{"formula": "rhombohedral Li3CuInSn2 intermetallic", "sg": "R3m, no. 160", "xc": "r2SCAN", "net moment [μB per atom]": 0.00}